Computed values

ordered Ge0.5Si2.5N4 (space group Pm) by PBE -> mean distance from Si to its 4 nearest neighbours 1.753 Å
Ti2SiO6 (space group C2) by PBEsol -> mean distance from Si to its 4 nearest neighbours 1.630 Å, mean distance from Ti to its 4 nearest neighbours 1.805 Å
Al8C3Si2Ge (space group Cm) by PBE -> mean distance from Si to its 4 nearest neighbours 2.523 Å, mean distance from Ge to its 4 nearest neighbours 2.570 Å
ordered Si0.75Ge0.25 (space group Cc) by PBE -> mean distance from Si to its 4 nearest neighbours 2.402 Å, mean distance from Ge to its 4 nearest neighbours 2.445 Å